Compound; Space group; System; Functional; Remark; Result
gas-phase reaction In(OAc)3 → In(OAc)2 + OAc; -; -; a collision-limit estimate on r2SCAN-D4//PBE0-D3(BJ); not checked against measurements; "log10 of an upper bound on the high-pressure rate constant in s⁻¹ (200 °C) -20.7; log10 of an upper bound on the high-pressure rate constant in s⁻¹ (300 °C) -13.6; log10 of an upper bound on the high-pressure rate constant in s⁻¹ (400 °C) -8.6"
gas-phase dissociative ionization e⁻ + Si(NEt2) → Si⁺ + NEt2 + 2 e⁻; -; -; ωB97M-V//ωB97X-D3(BJ); not checked against measurements; thermochemical threshold energy at 0 K 11.77 eV
the gas-phase dissociative ionization e⁻ + RuMe(CO) → RuMe + CO⁺ + 2 e⁻; -; -; CCSD(T)//ωB97X-D3(BJ); "not checked against measurements; some of this molecule's thresholds have a large triples correction"; thermochemical threshold energy at 0 K 16.07 eV
MeOH adsorbed on hydroxylated wurtzite ZnO(10-10), with 3.0 terminal OH, 3.0 bridging OH and 3.0 H2O per nm²; -; coverage 0.75 per nm², intact; rev-vdW-DF2//r2SCAN+rVV10; not checked against measurements; adsorption energy (negative if bound) -0.65 eV
non-crystalline In–Ga–Zn oxide with [In]:[Ga]:[Zn] = 10:1:1; -; In atom (bonded to 5 O at 2.05 to 2.16 Å), melt-quench model no. 1, without defects; r2SCAN with semicore states; "such values missed their lab check, which had only other elements; a learned potential made the glass"; quadrupole coupling C_Q of ¹¹⁵In -223 MHz
the reaction AlHCl* → AlCl* + H* on W(110); -; -; harmonic transition-state theory on optB88-vdW//rev-vdW-DF2; "the same calculation in rev-vdW-DF2 missed its lab check on barriers; no saddle, as the path falls straight to the products"; "log10 of the forward rate constant in s⁻¹ (200 °C) 12.0; log10 of the forward rate constant in s⁻¹ (300 °C) 12.1; log10 of the forward rate constant in s⁻¹ (400 °C) 12.2; log10 of the backward rate constant in s⁻¹ (300 °C, per site at unit coverages) 10.9"
(10-14)-oriented NiCl2 surface; -; reaction Ni* + PEt3(g) → Ni(PEt3)* at a top Ni atom (originally bonded to 5 Cl), surface area of 1.44 nm² per cell; rev-vdW-DF2//r2SCAN+rVV10; "not checked against measurements; its electronic state is in doubt"; reaction energy of the ligand's uptake -1.78 eV
SiO2/Si(001) stack (structure 3); -; "O atom (bonded to 2 Si at 1.62 to 1.64 Å with an angle of 131°; 3.9 Å from the defect's centre; 1.7 Å into the Si from the interface) at a regular Si-Si bond with added H (charge 0; spin moment 1 μB; 0.5 Å into the Si from the interface) in a stack"; PBEsol ΔSCF on HSE06 geometries; "atoms' shifts narrowly missed their lab check; one small model of the interface; the mean of any spin-split line; the passivant doesn't stay bonded at the defect; the named bond stays whole, and another breaks"; core-level O 1s binding-energy shift (relative to the same atom without the defect) 0.02 eV
atomic H adsorbate on dimer-reconstructed Si(100)-(2×1) carrying one F per dimer atom; -; adsorbate surface density 0.85 × 10¹⁸ m⁻²; r2SCAN+rVV10; a bond of the surface opens; shortest bond from adsorbate H to surface Si 1.49 Å
Rh(CH3CH(CH2)CH3)* on Al/Rh-terminated RhAl(110); -; -; r2SCAN+rVV10//rev-vdW-DF2; the same calculation in rev-vdW-DF2 missed its lab check; formation energy (against Rh(s), CH4(g) and H2(g)) 3.09 eV
the reaction CH3C(C)NCHCHN* → CH3CC* + NCHCHN* on NiAl(110); -; -; non-spin-polarized r2SCAN+rVV10//rev-vdW-DF2 in VASP; "the same calculation in rev-vdW-DF2 missed its lab check; these minima needn't be the lowest"; "forward barrier from the local minimum just before the transition state 0.454 eV; reverse barrier from the local minimum just after the transition state 0.857 eV"
Al-substituted m-phase Hf0.5Zr0.5O2 (P21/c) with an Al cation fraction of 6.25% and a compensating O-vacancy fraction of 1.56%; -; film constrained in plane to the (111) net of the polar phase, biaxially strained by +2%, own lowest-energy orientation, alloy modeled by one Hf15Zr15Al2O63 SQS; r2SCAN+rVV10; -; "mean Born effective charge of Al 3.39 e; mean Born effective charge of Hf 5.14 e; mean Born effective charge of Zr 5.24 e; mean Born effective charge of O -2.58 e"
D022 Al3Ti(112) with one adsorbed O atom per cell; -; slab supercell with a 110 Å² surface area per side; LAK + Boltzmann transport; the same calculation in r2SCAN missed its lab check on pure metals; "diffuseness 1 - p of electron scattering (share of drift momentum lost, 0 if specular) 0.800; added resistivity times thickness per surface of a thick film (averaged over current directions) 20.21 μΩ cm nm; added resistivity times thickness per surface of a thick film (current along [11-1]) 23.13 μΩ cm nm; added resistivity times thickness per surface of a thick film (current along [1-10]) 17.27 μΩ cm nm; diffuse-scattering cross-section per defect 12.1 Å²; rise in resistivity times thickness over the clean surface's, scaled to one defect per nm² 3.06 μΩ cm nm"
hydroxylated α-quartz SiO2(0001) (9.7 geminal OH/nm²); -; "I atom (bonded to Hf; one of 4 alike) of intact adsorbed HfI4, adsorbed at a surface density of 0.70 × 10¹⁴ per cm²"; HSE06 ΔSCF on r2SCAN+rVV10 geometries; its lab check passed, but had no case like this; core-level I 3d5/2 binding energy (from the vacuum level of the adsorbate-free surface, calibrated to one measured line) 625.20 eV
SiMe2(NMe2)2 adsorbed on bare Ni(111); -; not dissociated, surface concentration 1.20E14 cm-2; r2SCAN+rVV10; -; "deformation energy of the surface 0.34 eV; deformation energy of the adsorbate 0.64 eV; interaction energy of the deformed adsorbate and surface -2.54 eV; nonlocal dispersion term of the adsorption energy -0.93 eV"
hydroxylated monoclinic HfO2(-111), with 2.3 terminal OH and 2.3 bridging OH per nm²; -; "reaction O-H* + O-Hf(NMe2)3* → (O)2Hf(NMe2)2* + HNMe2 (later ligand exchange; following O-H* + Hf(NMe2)4 → O-Hf(NMe2)3* + HNMe2; the grafted Hf is bonded to two O of the surface), 1.31 nm² cell"; transition-state theory on RPBE//r2SCAN+rVV10; "r2SCAN+rVV10 missed its lab check on barriers; the products lie above the transition state"; "log10 of the rate constant of crossing the barrier in s⁻¹ (100 °C) 0.0; log10 of the rate constant of crossing the barrier in s⁻¹ (200 °C) 2.8; log10 of the rate constant of crossing the barrier in s⁻¹ (300 °C) 4.7; log10 of the rate constant of crossing the barrier in s⁻¹ (400 °C) 6.0"
Nb-doped 2H-WSe2 (P63/mmc) with 4.17% of W sites substituted (6.7×10²⁰ cm⁻³); -; bulk layered material, ordered neutral dopants, lattice constants fixed at pristine r2SCAN+rVV10 values, SOC neglected; r2SCAN on r2SCAN+rVV10 geometries; not checked against measurements; "shift of the valence band edge on doping (aligned at the host's cores) 0.068 eV; spectral weight kept by the valence band edge 97 %; share of the valence band edge on Nb 4.2 %; shift of the conduction band edge on doping (aligned at the host's cores) 0.032 eV; spectral weight kept by the conduction band edge 98 %; share of the conduction band edge on Nb 0.8 %"
180° ferroelectric domain wall parallel to (100) in the polar orthorhombic (Pca2_1) phase of ZrO2; -; with the tetragonal pattern reversed and the polar layers in register, at -3% biaxial strain across the polar axis; DFT (r2SCAN); not checked against measurements; "wall energy 105.8 mJ/m²; barrier for the whole wall to move one step (with oxygen crossing the cation plane) 44.7 mJ/m²; change in polarization across the wall (with oxygen crossing the cation plane) 128.5 μC/cm²"
(0001) face of ruthenium with 25% of its hcp hollows filled by oxygen in a 2×2 superstructure; -; "O atom (in C9H9O3Ru; bonded to C) of the adsorbed product of the step Ru(dmbd)(CO)3 → C9H9O3Ru* + H* (Ru(dmbd)(CO)3 dissociates at a C-H bond of one of the diene's methyls; dmbd = 2,3-dimethylbutadiene), adsorbed at a surface density of 0.99 × 10¹⁴ per cm²"; RPBE ΔSCF on r2SCAN+rVV10 geometries; "not checked against measurements; the product may have lower forms"; core-level O 1s binding-energy shift (relative to O bonded to C in gaseous Ru(dmbd)(CO)3, after adding the adsorbate-free surface's work function) -0.90 eV
outward diffusion of B at the Al-terminated RuAl(100) surface; -; 1.4 B atoms/nm², from its most stable site up to 2.15 Å deep to that on the surface; RPBE + harmonic transition-state theory on rescaled rev-vdW-DF2 geometries and vibrations; "not checked against measurements; metastable, as a structure with a displaced host atom lies lower"; "log10 of the rate constant in s⁻¹ (200 °C) 3.1; log10 of the rate constant in s⁻¹ (300 °C) 4.8; log10 of the rate constant in s⁻¹ (400 °C) 6.0"
gaseous InMe(nBu); -; name: butyl(methyl)indium; ωB97M-V without VV10//ωB97X-D3(BJ); not checked against measurements; mean static electronic polarizability 17.0 Å³
gaseous NiCl2(NCMe)⁻; -; doublet, in loosely held pieces, anion of: (acetonitrile)dichloronickel; ωB97X-D3(BJ); -; zero-point energy 1.314 eV
AlN(10-10), with one NH2 on each top Al and one H on each top N; -; "reaction N-H* + N-AlMe2* → (N)2AlMe* + CH4 (later ligand exchange; following N-H* + AlMe3 → N-AlMe2* + CH4; the grafted Al is bonded to one N and one NH2 of the surface), 0.93 nm² cell"; RPBE//r2SCAN+rVV10; "r2SCAN+rVV10 missed its lab check on barriers; a higher saddle may lie on the way; a lower path may exist"; "activation barrier 1.51 eV; reverse barrier (from the adsorbed products) 1.42 eV"
O vacancy in the vicinity of the a-SiO2/a-Hf0.5Zr0.5O2 interface; -; at a depth of 0.3 Å in amorphous Hf0.5Zr0.5O2 from interface 1, with 1 Si and 1 Zr nearest neighbors, EF = E_VBM of a-Hf0.5Zr0.5O2, relative to molecular O2; HISS; "one site in one model; a lower structure may be missing; not checked against measurements"; formation energy (charge +2) -1.83 eV
Cu; #225; Al substitutional (AlCu); r2SCAN + defect scattering theory; -; residual resistivity in the dilute limit 1.15 μΩ cm per at.%
the reaction CH2CHCHC* → CHCHCHC* + H* on Si-terminated NbSi2(10-12); -; -; rev-vdW-DF2; not checked against measurements; reaction energy (each species adsorbed separately) -0.45 eV
Ga-Zn-O in the amorphous phase (Ga:Zn at. ratio 1:2); -; "O atom (of a hydroxyl; neighbours Ga at 1.86 Å (which has 5 O), Zn at 2.17 Å (4 O), Zn at 2.28 Å (4 O); H at 0.993 Å; 0.99 Å from the defect) at interstitial H (charge -1; as a hydroxyl; nearest metals Ga at 2.4 Å, Zn at 2.5 Å, Zn at 2.5 Å, Zn at 2.6 Å and Zn at 3.0 Å)"; DFT (r2SCAN); "such values missed their lab check; a learned potential made the glass; it may ionize in a larger cell; metals trap two of the electrons, and in HSE06 such forms are almost never as stable as charge +1"; "quadrupole coupling C_Q of ¹⁷O 6.16 MHz; field-gradient asymmetry η 0.67"
the transition state of the gas-phase reaction Si(CH3)3(N(CH3)2) + cyclo[NHSiH2NHSiH2] → Si(CH3)3(cyclo[NSiH2NHSiH2]) + HN(CH3)2; -; "singlet path; second reactant: a molecular model of a silazane ring of two Si; surface modeled: silicon nitride"; ωB97X-D3(BJ); -; "magnitude of the imaginary frequency 172 cm-1; total Hirshfeld charge on the first reactant's atoms 0.36 e"
non-crystalline In–Ga–Zn oxide with [In]:[Ga]:[Zn] = 1:1:4; -; "Zn atom (bonded to 4 O; 2.44 Å from the defect) at an O vacancy (charge +2; the missing O was bonded to 1 In and 3 Zn; nearest metals In at 2.0 Å, Zn at 2.4 Å, Zn at 2.4 Å, Zn at 2.5 Å and Zn at 3.1 Å)"; HSE06 on r2SCAN geometries; "such values missed their lab check; a learned potential made the glass"; quadrupole coupling C_Q of ⁶⁷Zn 28.0 MHz
amorphous In-Zn oxide (In:Zn = 1:1); -; O atom (bonded to 2 In and 2 Zn at 2.00 to 2.25 Å), defect-free, quenched sample 4; HSE06 on r2SCAN geometries; "such values missed their lab check; a learned potential made the glass"; quadrupole coupling C_Q of ¹⁷O -1.18 MHz
ε-Ti2N; P42/mnm; -; DFT (r2SCAN); not checked against measurements; "electron-phonon coupling constant λ 0.363; transport electron-phonon coupling constant λ_tr (along a) 0.391; transport electron-phonon coupling constant λ_tr (along c) 0.371; logarithmic average phonon energy ω_log 33.5 meV"
gaseous RuOI2⁻; -; doublet, anion of: diiodooxoruthenium; ωB97X-D3(BJ); -; "harmonic wavenumber (mode 1 of 6 in ascending order) 49 cm-1; harmonic wavenumber (mode 2 of 6 in ascending order) 78 cm-1; harmonic wavenumber (mode 3 of 6 in ascending order) 157 cm-1; harmonic wavenumber (mode 4 of 6 in ascending order) 182 cm-1; harmonic wavenumber (mode 5 of 6 in ascending order) 274 cm-1; harmonic wavenumber (mode 6 of 6 in ascending order) 1064 cm-1"